| Compound | Space group | Method | Formation energy relative to the convex hull [meV atom⁻¹] | Cohesive energy per atom [eV per atom] | Calculated density [g/cm3] | E_form (SOC) [eV per atom] |
|---|---|---|---|---|---|---|
| orthorhombic Li8Sb2S | No. 71 | r2SCAN meta-GGA | 51 | 2.78 | 2.83 | -0.900 |